DFT results

Crystal, Space group, System, Method, Remark, Result
amorphous InGaZnO4 of low density (5.53 g/cm³), -, "Zn atom (bonded to 5 O; 3.82 Å from the defect) at interstitial H (charge +1; as a hydroxyl; nearest metals Zn at 2.4 Å, Ga at 2.6 Å, Ga at 2.6 Å, In at 3.1 Å and Zn at 3.2 Å)", LAK on r2SCAN geometries, such values missed their lab check; a learned potential made the glass, ⁶⁷Zn quadrupolar coupling constant C_Q -20.7 MHz
zinc-blende GaAs, F-43m, Al on Ga's site, r2SCAN with HSE06 band edges, -, single stable charge state of the dopant 0.00 e
porous carbon-doped oxide (SiCOH) with a methyl-to-silicon ratio of 2:3 (Si27C18O45H54 supercell), -, one He atom, r2SCAN+rVV10, not checked against measurements; the glass is a bond-switching model, "insertion energy at the most favorable site (from the gas phase, negative when bound, median across 5 cells) -0.03 eV; zero-point-corrected solution energy at the lowest-energy site (gas-phase reference, negative when bound, median over 5 cells) -0.01 eV"
Σ17(410)[001] STGB in fcc Ag, -, -, DFT-PBEsol, the same calculation in r2SCAN missed its lab check, grain boundary energy 0.671 J m-2
H-terminated Si(001)-(2×1) except at the reaction site, -, "reaction Ge2H6(g) → GeH3* + GeH3* (dissociative adsorption) at neighbouring atoms of two dimers in one row (bare Ge and bare Ge), surface supercell of 2.36 nm²", HSE06-D3(BJ)//r2SCAN+rVV10, not checked against measurements, adsorption energy before reaction (negative if bound) -0.68 eV; energy change on going from the separated reactants to the product -2.68 eV
orthorhombic cobalt diantimonide, -, "r²SCAN geometry, c < a < b setting", HSE06 + Boltzmann transport with a constant mean free path, not checked against measurements, "transverse orbital magnetoresistance Δρ/ρ at Bλ = 100 T nm (averaged over three axes) 0.48 %; transverse orbital magnetoresistance Δρ/ρ at Bλ = 1000 T nm (averaged over three axes) 25 %; longitudinal orbital MR ratio [ρ(B) − ρ(0)]/ρ(0) at Bℓ = 100 T nm, three-axis mean 0.16 %; longitudinal orbital MR ratio [ρ(B) − ρ(0)]/ρ(0) at Bℓ = 1000 T nm, three-axis mean 8.1 %"
amorphous Al2O3 with 7.2 OH per nm², -, "surface O atom (bonded to 3 Al; 3.0 Å below the adsorbate-free surface's top heavy atom) beside intact adsorbed Si(nPr)Cl3, coverage 0.90 per nm²", r2SCAN ΔSCF on r2SCAN+rVV10 geometries, "its lab check passed, but had no case like this; one small patch, and a learned potential made the glass; the surface is metastable, as it has a lower form; at best metastable, as a reacted form is lower; a bond of the surface opens", binding energy Eb of the oxygen 1s level with respect to the vacuum level of the surface without adsorbates (calibrated to one measured line) 535.63 eV; O 1s binding energy shift relative to the substrate peak -0.40 eV; initial-state term of ΔEB(O 1s) relative to the substrate line -0.56 eV; final-state term of ΔEB(O 1s) relative to the substrate peak 0.16 eV
gaseous SeH(NHMe), -, name: hydrido(methylamido)selenium, ωB97M-V without VV10//ωB97X-D3(BJ), not checked against measurements, static isotropic electronic polarizability α_iso 7.78 Å3
reaction 1/2 [RhCl(PF3)2]2(g) + 1/2 HCHO(g) → Rh(s) + 2 PF3(g) + 1/2 CO(g) + HCl(g), -, -, r2SCAN+rVV10//rev-vdW-DF2, "this method missed its lab check, putting depositions too far uphill", "electronic energy of reaction 1.86 eV; thermodynamic driving force as ΔG of reaction at 200 °C, each gas at 1 bar -0.21 eV; thermodynamic driving force as ΔG of reaction at 300 °C, each gas at 1 bar -0.59 eV; thermodynamic driving force as ΔG of reaction at 400 °C, each gas at 1 bar -0.96 eV"
α-cristobalite SiO2(101) with 4.9 single silanols per nm², -, "reaction O-MoCl3(OH)* + H2O → O-MoCl2(OH)2* + HCl (co-reactant's ligand exchange; following O-H* + MoCl5 → O-MoCl4* + HCl and then O-MoCl4* + H2O → O-MoCl3(OH)* + HCl; the grafted Mo is bonded to one O of the surface), 1.63 nm² cell", r2SCAN+rVV10, -, "d(Mo–O) at the TS (bond formed) 1.93 Å; d(H–O) at the TS (bond formed) 0.99 Å; d(H–Cl) at the TS (bond formed) 1.42 Å; TS bond length of the shorter of the two O–H bonds that are cleaved 1.40 Å; transition-state interatomic distance of the O–H bond broken in the reaction, larger of two values 1.77 Å; R(Mo-Cl) in the transition-state geometry, bond broken 3.08 Å"
"MoO(NH)(OH)_ads → MoO(NH)_ads + OH_ads on Mo2N(001) (β phase, Mo/N surface termination)", -, -, optB88-vdW//rev-vdW-DF2, the same calculation in rev-vdW-DF2 missed its lab check; the program warned about an electronic state, activation energy from the adsorbed reactant 0.51 eV
uncovered (110) face of molybdenum, -, "C atom (bonded to H, 2 C and Co; one of 5 alike) of intact adsorbed CoCp(CO)2, areal coverage of 0.89 per square nanometer", PBEsol ΔSCF on r2SCAN+rVV10 geometries, "its lab check passed, but had no case like this", "EB(C 1s) (EF = 0, calibrated to one experimental line) 284.62 eV"
Al, Fm-3m, "coherent twin boundary on (111), under 3% tensile strain along the plane's normal, counting the work against that constant stress", DFT-r2SCAN, not checked against measurements, fault energy per unit area 55.4 mJ/m²
P42/nmc tetragonal Hf0.5Zr0.5O2 containing 3.12% titanium on the metal sites, -, "0 GPa, Zr16Hf15TiO64 quasirandom supercell, single configuration", r2SCAN+rVV10, this method missed its lab check, total energy relative to the ferroelectric orthorhombic phase (Pca21) 46.3 meV per formula unit
zinc monoxide, -, "substitutional yttrium on the zinc site (Y_Zn), direction-averaged, q = +1, n_def = 1e20 cm⁻³, carrier-phonon scattering not included", r2SCAN + T-matrix and Boltzmann transport, this method missed its lab check on dopants that give free carriers; the defect's scattering is probably a little low, loss of lattice thermal conductivity (LTC) at 300 K 36 %; extra thermal resistivity at T = 300 K 12 m K/kW
O interstitial near the amorphous HfO2/amorphous In3GaZn2O8 interface, -, "0.4 Å into the amorphous In3GaZn2O8 from interface 1, bonded to 1 Hf + 1 O + 2 Zn at charge 0, bonded to 2 In + 2 Zn at charge -2", DFT-HSE06, one site in one model, "net spin magnetic moment in charge state -1 1 μB; nearest-neighbor distance of the O atom, to Zn, charge state -1 1.942 Å; IAO partial charge on O (charge state -1) -1.07 e; maximum Hirshfeld spin moment on a single atom (O), charge state -1 0.71 μB"
gas-phase reaction Ir(iPr-amd)(CO)2 → Ir(CO)2 + iPr-amd, -, "iPr-amd: N,N'-diisopropylacetamidinato", a collision-limit estimate on r2SCAN-D4//PBE0-D3(BJ), not checked against measurements; spin-orbit coupling is treated only roughly, common logarithm of an upper bound on the high-pressure-limit rate constant in s⁻¹ at 200 °C -27.5; common logarithm of an upper bound on the high-pressure-limit rate constant in s⁻¹ at 300 °C -19.3; common logarithm of an upper bound on the high-pressure-limit rate constant in s⁻¹ at 400 °C -13.5
hydroxylated monoclinic HfO2 (-111) facet with 2.3 terminal OH and 2.3 μ-OH groups per nm², -, "C atom (bonded to 2 H, O and C; one of 4 alike) of intact adsorbed Si(OEt)4, areal coverage of 0.76 per square nanometer", HSE06 ΔSCF on r2SCAN+rVV10 geometries, "its lab check passed, but had no case like this", binding energy Eb of the carbon 1s level with respect to the vacuum level of the surface without adsorbates (calibrated to one measured line) 291.38 eV
elemental silicon, -, "germanium at a substitutional site neighboring a single vacancy (Ge_Si–V_Si), charge +1, spin 1/2, about Cs symmetry, nucleus: Si with 4 Si at 2.36 Å, 5.92 Å from the atom with the most spin, mean of 2 alike", r2SCAN on HSE06 geometries, sensitive to the k-mesh, spin-up minus spin-down electron count in the atom's Voronoi cell 0.015 electrons
Mo substituting for Si at the coincidence interface of tetragonal MoSi2(110) with TiN(001), -, "substituting on the most open Si site, one antisite atom per 1.06 nm², matched at 6:12 surface cells, rotated by 1.7°, TiN strained by 2.7% and -3.8%", DFT-r2SCAN, "not checked against measurements; an idealized interface, with no sites tried inside the TiN", segregation energy relative to a substitutional site in bulk MoSi2 (negative = favorable segregation) -3.27 eV
Pt adatom on Ni(111), -, -, transition-state theory on r2SCAN+rVV10 with RPBE's prefactor, this method missed its lab check on barriers, adatom hop rate per path along the easy diffusion direction at 25 °C 1.7e+10 s⁻¹; adatom hop rate per path along the easy diffusion direction at 100 °C 4.2e+10 s⁻¹
Cu3Al, "Pmmn, no. 59", "single Cu self-diffusion hop by the vacancy mechanism, hop between symmetry-related 4e Cu sites 2.56 Å apart, Δr = (-0.5, 0, -0.33) in crystal coordinates, a < b setting", PBEsol + a wind-force scattering model, the same calculation in r2SCAN missed its lab check, "electron-wind parameter K = ρZ_wind for I ∥ jump vector, counted negative when the wind drives the atom along the electron flow -70 μΩ-cm"
an adlayer of NO on Si-terminated NbSi2(10-12), -, 1.53 nm² cell, rev-vdW-DF2, not checked against measurements; the surface itself rearranges; at best metastable in rev-vdW-DF2; lies above a mixture of thinner and denser layers in rev-vdW-DF2, "average E_ads at 9.1 adsorbates/nm², negative for exothermic adsorption -2.18 eV"
LaAuBi2, P4/nmm, r2SCAN structure, r2SCAN + spin-orbit coupling + Boltzmann transport with a constant mean free path, "the same calculation in r2SCAN missed its lab check; without dispersion, so weakly bound layers or chains may lie too far apart; may not be converged; so anisotropic that a polycrystal's value can lie far from the mean", "low-field Hall coefficient R0 for H ∥ a at T = 295 K -17.6 ×10⁻¹⁰ m³/C; low-field ordinary Hall coefficient RH at 295 K for B ∥ c -12.4 ×10⁻¹⁰ m³/C; orientation-averaged normal Hall coefficient at 295 K (low field, negative for n-type conduction) -15.9 ×10⁻¹⁰ m³/C"